bare tetragonal SrTiO3(001), SrO-ended, ordered monolayer of the thiol C18H38S (R-SH → RS* + H*, R = octadecyl, H* on a surface anion), 3.3 molecules per nm², 1 per cell
functional: rev-vdW-DF2
tail gauche bond count: 0 per cell
average number of molecule–surface bonds: 2 per molecule
bond length ⟨r(S_mol–Sr_surf)⟩: 3.00 Å

In-Ga-Zn oxide (amorphous, 2:1:3 metal atomic ratio), O atom (bonded to 3 In and 1 Zn at 2.00 to 2.27 Å), pristine, quenched model 3
functional: HSE06 on r2SCAN geometries
remark: such values missed their lab check; a learned potential made the glass
¹⁷O quadrupole coupling constant (C_Q): 4.46 MHz

hydroxylated wurtzite ZnO(0001), with 5.6 bridging OH per nm², surface Zn atom (bonded to 3 O, and to O of the adsorbate; 1.2 Å below the adsorbate-free surface's top heavy atom) beside the adsorbed product of the step O-Sn(OMe)3* + H2O → O-Sn(OH)(OMe)2* + MeOH (earlier: Sn(OMe)4 monomer binds at O-H and loses OMe as MeOH), coverage 0.92 per nm²
functional: r2SCAN ΔSCF on r2SCAN+rVV10 geometries
remark: its lab check passed, but had no case like this; the slab has an unscreened polarization field; the slab's own field lowers the top's lines by roughly 0.2 eV against the substrate's; its calibration, in a metal, may not carry over; the product may have lower forms
Zn 2p3/2 binding energy (referenced to the vacuum level of the adsorbate-free surface, calibrated to one measured line): 1024.38 eV

the reaction CHCCCHCCHO* → CHCCCHCCO* + H* on Ir(100)
functional: r2SCAN+rVV10//rev-vdW-DF2
remark: the same calculation in rev-vdW-DF2 missed its lab check
Ea from the adsorbed reactant: 0.83 eV

(CH3)3CNH2(ads) on Mo(110) with an initial EtCp coverage of 2.3 per nm², A = 1.75 nm²
functional: RPBE//rev-vdW-DF2
remark: the same calculation in rev-vdW-DF2 missed its lab check on clean surfaces
ΔE_ads (negative for stable adsorption): 0.56 eV

Al(CH2CHCH2)(N(CH3)2) adsorbed on Al-terminated NiAl(100)
functional: optB88-vdW//rev-vdW-DF2
remark: the same calculation in rev-vdW-DF2 missed its lab check
formation energy ΔEf with respect to solid aluminum and gaseous CH4, NH3 and H2: 1.80 eV

amorphous SiO2 with a surface OH density of 4.1 nm⁻², band of the bend of OH bonded to Si (mixed with the Si-O stretch of OH bonded to Si; umbrella of SiH3 bonded to O; the 2nd highest in wavenumber of 3 such; one mode per cell) at the reacting site after the step O-H* + SiH3(NiPr2) → O-SiH3* + HNiPr2, simulation cell of 1.5 nm²
functional: PBEsol
remark: not checked against measurements; one small patch, and a learned potential made the glass; the product may have lower forms
IIR per cell (E ⊥ surface): 140 km/mol

perovskite (BaTiO3)_8 containing 4 Ba-site Nd and 4 Ti-site Al, single quasirandom supercell relaxed to zero stress, Cc, pseudocubic axes ordered a ≤ b ≤ c
functional: r2SCAN+rVV10
remark: not checked against measurements
unit cell parameter a: 3.868 Å
unit-cell dimension b: 3.868 Å
c: 3.881 Å
cell volume per formula unit: 58.05 Å³
average bond angle at the anions bridging octahedra: 171.5 degrees
max(abs(α − 90°), abs(β − 90°), abs(γ − 90°)): 0.1 degrees

bare m-HfO2(-111) surface with HCl added (0.8 per nm²), recoil ejection of Cl from the surface, outward normal impulse on an outermost chlorine atom bound to the surface via 3 hafnium neighbors, 1.31 nm² simulation cell at 0 K
functional: PBEsol on r2SCAN geometries
remark: not checked against measurements
unrelaxed removal energy of neutral Cl (all atoms fixed): 5.59 eV

amorphous Ga-Zn oxide (Ga:Zn = 5:1), O atom (bonded to 3 Ga and 1 Zn; to 2 Ga and 2 Zn without the defect; 3.39 Å from the defect) at interstitial H (charge +1; as a hydroxyl; nearest metals Ga at 2.4 Å, Ga at 2.4 Å, Ga at 2.5 Å, Ga at 2.9 Å and Zn at 3.1 Å)
functional: r2SCAN
remark: such values missed their lab check; a learned potential made the glass
¹⁷O quadrupole coupling constant (C_Q): -3.48 MHz
asymmetry parameter η of the electric field gradient tensor: 0.29

the reaction Hf(NH3)CpCl* → Hf(NH2)CpCl* + H* on Hf/N-terminated HfN(100)
functional: r2SCAN+rVV10//rev-vdW-DF2
remark: this method puts whole depositions too far uphill
surface reaction energy ΔE, each adsorbate in its own cell: -1.95 eV

C adatom on Rh(211) precovered with 16.9 O atoms per nm², A = 1.07 nm²
functional: rev-vdW-DF2
remark: the surface itself rearranges; the layer has a lower arrangement that the search missed; may include a further rebuilding of the surface; the layer is metastable
d(C_ads–Rh_surf), shortest: 1.91 Å

Si0.75Ge0.25(110)/SiO2 heterostructure with the Si0.75Ge0.25 epitaxially strained to Si, Si dangling bond (backed by two O and one Si) with P in place of the Si (charge 0; 1.5 Å into the amorphous SiO2 from the interface; nearest its centre are P at 0.0 Å, O at 1.6 Å and O at 1.6 Å) in a stack
functional: PBEsol on HSE06 geometries
remark: atoms' shifts narrowly missed their lab check; one small model of the interface
initial-state O 1s core-electron binding energy shift (ΔCEBE) induced by the defect on one atom lying 3.7 Å from its centre, the higher in value of 2 classes at that radius: 0.07 eV
defect-induced O 1s XPS binding energy shift in the initial-state approximation, averaged over 2 atoms located 3.8 Å from the center of the defect: 0.07 eV
defect-induced initial-state O 1s core-level shift for one atom 3.9 Å from the defect center: 0.07 eV
defect-induced initial-state O 1s core-level shift for one atom 4.1 Å from the defect center: -0.01 eV
defect-induced initial-state Si 2p core-level shift for one atom 4.1 Å from the defect center: 0.00 eV

hexagonal La2O3, platinum at the lanthanum position (PtLa)
functional: r2SCAN
dNN(Pt–O) at q = +6: 1.95 Å
Δr(Pt) from the lattice site, q = +6: 0.43 Å
dNN(Pt–O) at q = +5: 1.98 Å
Δr(Pt) from the lattice site, q = +5: 0.43 Å
dNN(Pt–O) at q = +4: 1.96 Å
Δr(Pt) from the lattice site, q = +4: 0.42 Å

β-Si3N4(0001) with respective NH2 and NH surface densities of 6.0 and 6.0 nm⁻², reaction N-H* + N-Al(NH2)2* → (N)2Al(NH2)* + NH3 (condensation; following N-H* + AlMe3 → N-AlMe2* + CH4 and then N-AlMe2* + NH3 → N-AlMe(NH2)* + CH4 and then N-AlMe(NH2)* + NH3 → N-Al(NH2)2* + CH4; the grafted Al is bonded to one N and two NH2 of the surface), simulation cell of area 1.50 nm²
functional: rev-vdW-DF2//r2SCAN+rVV10
remark: not checked against measurements; the path ends above the lowest product, and the step's own rise may be far lower
effective barrier with desorption included (largest climb from any state to a later one along the reaction path): 1.13 eV

lone Os adatom on an octahedrally coordinated (1T) PtSe2 monolayer
functional: r2SCAN+rVV10
remark: the adatom is metastable, as it's lower once it enters or rearranges the surface; functionals disagree on its spin
adatom–Se bond length (shortest) at the most stable site: 2.30 Å
vertical distance above the outermost atom of the clean surface, at the minimum-energy site: 0.98 Å
Bader charge at the most stable site: 0.26 e
absolute Hirshfeld spin moment of the adatom at its most stable site: 1.22 Bohr magnetons

Ge(111), with one H on each top Ge atom, after replacing 4.8 H per nm² by Cl, 1.25 nm² cell
functional: r2SCAN+rVV10
mean Bader charge of added Cl bonded to 1 Ge: -0.54 e
mean Cl-Ge bond length for added chlorine bonded to 1 Ge: 2.169 Å

a-In-Ga-O (cation ratio In:Ga = 2:1), In atom (bonded to 5 O; to 6 O without the defect; 2.97 Å from the defect) at interstitial H (charge +1; as a hydroxyl; nearest metals In at 2.4 Å, In at 2.4 Å, In at 3.0 Å, Ga at 3.1 Å and Ga at 3.1 Å)
functional: r2SCAN
remark: such values missed their lab check, which had only other elements; a learned potential made the glass; the sign means little, as η is near 1
C_Q(¹¹⁵In): -345 MHz
asymmetry parameter η of the electric field gradient tensor: 1

gaseous TeCl(OSiMe3), name: chloro(trimethylsiloxo)tellurium
functional: ωB97M-V without VV10//ωB97X-D3(BJ)
μ_tot: 2.04 D

gas-phase SnCl2 + (CH3)2NNH2 ⟶ Sn(CH3N(CH3)NH)Cl + HCl
functional: collision-limit rate theory on PBE0-D3(BJ)//ωB97X-D3(BJ)
remark: the same calculation in ωB97M-V missed its lab check on rates; no saddle was found, and the real rate may be far lower
log10 of an upper bound on the high-pressure-limit rate coefficient in cm³ molecule⁻¹ s⁻¹ at 100 °C: -21.1
log10 of an upper bound on the high-pressure-limit rate coefficient in cm³ molecule⁻¹ s⁻¹ at 200 °C: -19.0
log10 of an upper bound on the high-pressure-limit rate coefficient in cm³ molecule⁻¹ s⁻¹ at 300 °C: -17.6
log10 of an upper bound on the high-pressure-limit rate coefficient in cm³ molecule⁻¹ s⁻¹ at 400 °C: -16.6

diffusion of the interstitial B in bulk fluorite NiSi2
functional: r2SCAN
remark: not checked against measurements; some host atoms leave their sites in the lowest form
migration energy: 0.16 eV

alpha-Al2O3, chromium at the aluminum position (CrAl), charge +1, spin 1, about C1 symmetry, nucleus: Al with 6 O at 1.83 to 2.02 Å, 2.83 Å from the atom with the most spin
functional: DD-PBE0 on HSE06 geometries
remark: the isotropic part lacks core polarization
²⁷Al Fermi contact coupling A_iso: 2.99 MHz
b(²⁷Al) = (A∥ − A_iso)/2: 0.93 MHz

Br-modified Si(100) (3.4 Br atoms/nm² added to the clean p(2×2) buckled-dimer surface), recoil ejection of Br from the surface, Br recoil perpendicular to and away from the surface, outermost site, 1 Br–Si surface bond, cell area 1.18 nm², 0 K
functional: HSE06 on r2SCAN geometries
remark: the same calculation in r2SCAN missed its lab check on differences between elements' cohesive energies
unrelaxed removal energy of neutral Br (all atoms fixed): 3.56 eV

monoclinic ZrO2 in P21/c, N on O's site next to Sc on Zr's site, charge +1, at a 3-fold site of O, C1 symmetry, local vibrational mode: the only one, mainly a stretch of O-N
functional: r2SCAN
remark: its lab check passed, but had no case like this
change in harmonic vibrational frequency on ¹⁵N labelling of the ¹⁴N atom of the defect: -18.1 cm-1
harmonic isotopic shift on replacing ¹⁶O with ¹⁸O at a site 1.39 Å from the defect's N: -24.3 cm-1